According to r2SCAN+rVV10, zinc-blende ZnTe has a high-frequency dielectric constant of 7.76. Experiment gives it an electronic permittivity of 7.3 (optical dielectric constant).